First-principles data

| Formula | Space group | Method | Remark | Result |
|---|---|---|---|---|
| SrZr2CN2 | R-3m | r²SCAN | - | E_f -1.36 eV per atom |
| MAX-phase niobium germanium carbide | - | r²SCAN | - | bulk modulus B0 206 GPa |
| Ta9W12SnBi | P4mm | r²SCAN | - | ⟨γ⟩_Wulff 0.67 J m⁻²; fractional area of the dominant set of symmetry-equivalent faces on the Wulff polyhedron 84 %; ECS flatness 9.6; elongation of the equilibrium crystal habit 1; equilibrium crystal shape (ECS) sphericity Ψ 0.45 |
| Li2PdSn | F-43m | r²SCAN | - | G-modulus 30 GPa; elastic modulus 80 GPa |
| Mn2FeRh4Sb | I4/mmm | r²SCAN | - | G-modulus 75 GPa; elastic modulus 198 GPa |
| La3Ni2Si2 | Immm | r²SCAN | - | E_f -0.63 eV per atom |
| Gd2Pt | Pnma | r²SCAN | the magnetic order is undecided | largest atom-resolved magnetic moment 7.18 μB; magnetic polarization J 2.30 T; spin polarization ratio at the Fermi energy (absolute value) 15 %; ferromagnetic stabilization energy relative to the lowest competing magnetic order 3 meV per magnetic atom |
| Y3Al3Mo2O12 | Ia-3d | r2SCAN+U | the magnetic order is undecided | largest atom-resolved magnetic moment 1.77 μB; magnetic polarization J 0.00 T; ferromagnetic stabilization energy relative to the lowest competing magnetic order -2 meV per magnetic atom |
| beryllium pyrophosphate | Pnma | r²SCAN | - | net magnetic moment μ 0.00 Bohr magnetons per atom |
| W4CuSi7 | P4mm | r²SCAN | - | density 10.23 g/cm³; energy relative to the most stable decomposition products 121 meV/atom; cohesive energy (E_coh) 5.86 eV per atom; DOS at the Fermi level 0.40 per eV per atom |
| LaFeOsSi2 | I-4m2 | r²SCAN | - | net magnetic moment μ 0.00 Bohr magnetons per atom |
| Mg2CdTe3(111) | P4_2/mmc | r2SCAN+rVV10 | - | IP 5.69 eV |
| ordered Zr0.2Ti0.8N | I4/m | r²SCAN | - | G-modulus 178 GPa; elastic modulus 442 GPa |
| PbSn2(SO4)2(SeO4)4 | P-1 | r2SCAN+rVV10 | - | net magnetic moment μ 0.00 Bohr magnetons per atom |
| Eu2Pd3Ag14(01-12) | R-3m | r²SCAN | - | work function φ 3.98 eV |
| sodium bismuth sulfide | I4_1/amd | r²SCAN | - | density 5.26 g/cm³; energy relative to the most stable decomposition products 24 meV/atom; cohesive energy (E_coh) 3.17 eV per atom |